{"formula": "vdW bilayer of InSe with zero twist angle and AbbA BccB stacking", "case": "biaxial strain of -2%, stacking sequence read from the bottom up, capital letters denote anions", "xc": "DFT (LDA)", "remark": "not checked against measurements", "vdW gap d_vdW (atomic plane to atomic plane) [Å]": 2.917, "change in electrostatic potential from the bottom vacuum to the top vacuum [mV]": -20.8, "in-plane rigid-layer mode frequency [cm-1]": 13.3, "layer-breathing phonon frequency with the layers treated as rigid [cm-1]": 24.0, "difference in mean electrostatic potential at the atomic sites (upper layer minus lower) [mV]": -21.5}
{"formula": "N(Si)2 dangling-bond defect near the Si(001)/Si3N4 interface", "case": "3.0 Å into the amorphous Si3N4 from interface 1, total charge 0, reaction: N• + H2 → N-H + H", "xc": "DFT-HSE06", "remark": "one path at one site in one model; the released atom ends up bonded, not free; an end point may not be fully relaxed; more than one step, with one saddle converged; not checked against measurements", "ETS − E(DB⁰) − E(H2, gas) [eV]": 0.67}
{"formula": "NiAl (nickel monoaluminide)", "sg": "Pm-3m", "case": "interstitial boron (B_i), most stable position, B coordination: 2 Ni + 4 Al, B precursor: B2H6, by-product: H2", "xc": "DFT-r2SCAN", "remark": "not checked against measurements", "heat of solution without zero-point correction [eV]": 3.06, "E_sol (with ZPE) [eV]": 2.74}
{"formula": "monoclinic HfO2", "case": "technetium-on-hafnium substitution, net spin 0 μB at charge +3 and 1 μB at charge +2", "xc": "DD-r2SCAN", "remark": "such values missed their lab check", "vertical photoluminescence energy for electron capture at charge +3 [eV]": 4.94}
{"formula": "gas-phase EI fragmentation pathway CHBrI + e⁻ → CHBr + I⁺ + 2e⁻", "xc": "ωB97M-V//ωB97X-D3(BJ)", "remark": "not checked against measurements; a ground state's spin is unsure", "Eth (thermochemical, 0 K) [eV]": 12.62}
{"formula": "freestanding Hf0.5Zr0.5O2 membrane with (001) faces and 6 cation layers, derived from the monoclinic P21/c polymorph", "case": "Hf and Zr on alternate atomic planes, top and bottom surfaces each with 1 × (2 F in place of one O) per 27 Å² cell", "xc": "r2SCAN+rVV10", "remark": "not checked against measurements", "mean d(M–F_2c) on the lower-E_vac face [Å]": 2.14, "avg. F Bader charge (bound to 2 cations, lower-E_vac face) [e]": -0.75, "mean d(M–O_2c) on the lower-E_vac face [Å]": 1.96, "avg. O Bader charge (bound to 2 cations, lower-E_vac face) [e]": -1.23, "mean d(M–O_3c) on the lower-E_vac face [Å]": 2.09, "avg. O Bader charge (bound to 3 cations, lower-E_vac face) [e]": -1.31}
{"formula": "a-In-Zn-O (cation ratio In:Zn = 5:1)", "case": "O atom (bonded to 3 In and 1 Zn at 2.10 to 2.46 Å), defect-free, melt-quenched sample 2", "xc": "HSE06 on r2SCAN geometries", "remark": "such values missed their lab check; a learned potential made the glass", "C_Q(¹⁷O) [MHz]": 2.63}
{"formula": "gas-phase dissociative electron attachment e⁻ + InCl2(NMe2) → InCl2⁻ + NMe2", "xc": "B2GP-PLYP-D3(BJ)//ωB97X-D3(BJ)", "remark": "not checked against measurements", "Eth (thermochemical, 0 K) [eV]": -0.94}
{"formula": "clean, distorted cubic TaN(100) surface", "case": "C atom (in CH3In; bonded to 3 H and In) of reacted InMe3 (split into CH3In (on Ta) and 2 × CH3 (on Ta)), 0.65 nm⁻² coverage", "xc": "r2SCAN ΔSCF on r2SCAN+rVV10 geometries", "remark": "its lab check passed, but had no case like this; the thin slab distorts; the surface is metastable, as it has a lower form; the slab is probably too thin, so it may be 0.4 eV off; other products may be lower; the hole is probably overscreened in this small cell; a charge-transfer final state, so the main line may lie higher", "C 1s BE (vs. EF, one-point calibration to experiment) [eV]": 284.52}
{"formula": "nitrided SiO2 layer on (110)-oriented Si", "case": "O atom (bonded to 2 Si at 1.61 to 1.68 Å with an angle of 148°; 3.4 Å from the defect's centre; 0.5 Å into the amorphous SiO2 from the interface) at a Si dangling bond (backed by three Si, a centre of the Pb family) (charge -1; 0.6 Å into the Si from the interface) in a stack", "xc": "HSE06 ΔSCF", "remark": "atoms' shifts narrowly missed their lab check; one small model of the interface", "O 1s binding energy shift with respect to the same atom without the defect [eV]": -0.59}
{"formula": "polar orthorhombic Hf0.5Zr0.5O2 with both Sn substitution (6.25% of cation sites) and uncompensated O-site vacancies (1.56% of O sites)", "case": "fully relaxed Hf15Zr15Sn2O63 supercell, one special quasi-random structure", "xc": "DFT-r2SCAN", "remark": "not checked against measurements", "K_VRH [GPa]": 189, "modulus of rigidity (Hill average) [GPa]": 103}
{"formula": "NiSi (nickel monosilicide)", "sg": "Pmmn", "case": "(001)-oriented top face, current direction [100], single-crystalline, specularity p = 0, a axis shorter than b", "xc": "r2SCAN + a Boltzmann size-effect model", "remark": "not checked against measurements; its bulk resistivity comes from a calculation that missed its lab check", "resistivity of a 5 nm wide square wire at 295 K [micro-ohm cm]": 35.6, "resistivity of a 10 nm wide square wire at 295 K [micro-ohm cm]": 23.8, "resistivity of a 20 nm wide square wire at 295 K [micro-ohm cm]": 17.5}